Calculated properties

OH-terminated m-ZrO2(-111) (4.5 bridging OH nm⁻²), surface Zr atom (bonded to H and 6 O; 1.2 Å below the adsorbate-free surface's top heavy atom) beside intact adsorbed Si2H6, surface coverage 0.75 nm⁻² by r2SCAN+rVV10 (remark: a bond of the surface opens) -> r(Zr-H) 2.04 Å, d_min(Zr–O) 2.07 Å, d_max(Zr–O) 2.33 Å